DFT results

We ran LDA on the (100) surface of La2SnSe5 (Pbam) (8.1 Å film) and found that its calculated band-gap energy is 0.39 eV. As measured, bulk La2SnSe5 (phase not stated) has an optical gap of 1.65 eV.
When a neutral Y-on-In antisite in Y2InP (R-3m) (28-atom cell, from the pure elements) is calculated with PBEsol, the defect formation enthalpy ΔHf is 1.72 eV.
When Hf3Co2Au3 (P-62m, No. 189) is calculated with N12, the electronic density of states near the Fermi level (within about 0.2 eV) is 0.606 states/eV per atom.
When a neutral Pd-site vacancy (next to 4 Se and 2 Sn) in Pd2SnSe3 (P-3, No. 147) (36-atom simulation cell, with respect to the elemental phases) is calculated with PET-OMAD-S (machine-learned potential), the defect formation enthalpy ΔHf is 1.46 eV.
We ran PET-MAD-S 1.6 (machine-learned potential) on Ca2Sc3Se6 (C2/m, No. 12) and found that its K0 is 51 GPa.
We ran HISS on the (10-10) surface of Ta2Co3Si (P63/mmc) (12.5 Å film) and found that its electronic density of states near the Fermi level (within about 0.2 eV) is 0.514 states/eV per atom.
We ran HSE06 on the (11-20) surface of GeSi8C (R3m) (3.7 Å film) (remark: doubtful: it includes the strain energy of another functional's geometry) and found that its surface energy σ is 0.88 J/m2.
When a neutral Mg-site vacancy (next to 12 Mg) in Mg14YSn (P-6m2, No. 187) (32-atom supercell) is calculated with r2SCAN, the mean outward relaxation of the nearest neighbours around the defect is -0.024 Å and the greatest distance moved by any host atom is 0.091 Å.
When La8As4Sb3P (I4/mmm, No. 139) is calculated with PET-MAD-S 1.6 (machine-learned potential), the K0 is 56 GPa.
We ran MS0 on a substitutional La impurity at the Sr site in Sr3Ni4Sb4 (I-42m, No. 121) (substitution level 1/9) and found that its electronic density of states near the Fermi level (within about 0.4 eV) is 0.592 states/eV per atom.
When a neutral N-site vacancy (next to 2 Al and 4 Sc) in Sc4AlN5 (I4/m, No. 87) (30-atom supercell) is calculated with SCAN (remark: doubtful), the cell spin magnetic moment is 0.329 Bohr magnetons and the max. atomic spin moment ms is 0.022 Bohr magnetons.
We ran PBEsol on MnAuAg(1 1 0) (I4mm, No. 107) (slab thickness = 11.7 Å) and found that its calculated band-gap energy is 0.00 eV.
We ran MS-PBEl on a neutral In antisite on the Ag site in Au3Ag2In (P-6m2, No. 187) (24-atom supercell) and found that its electronic density of states near the Fermi level (within about 0.4 eV) is 0.287 states/eV per atom.
We ran HSE06 on a slab model of the (001) surface of TaPt2 (~8 Å slab cut parallel to {11-20} of the hexagonal parent structure, with Nb occupying the outermost Ta sites) and found that its work function Φ is 3.84 eV.
We ran HSE06 on a neutral Cu antisite on the Nb site in NbCuAl (I4mm, No. 107) (27-atom simulation cell, with respect to the elemental phases) (remark: doubtful: it includes the strain energy of another functional's geometry) and found that its defect formation enthalpy ΔHf is 1.23 eV.
When Rh5Co7 (P3m1, No. 156) is calculated with TM (remark: doubtful: it includes the strain energy of another functional's geometry), the enthalpy of formation is 0.07 eV per atom.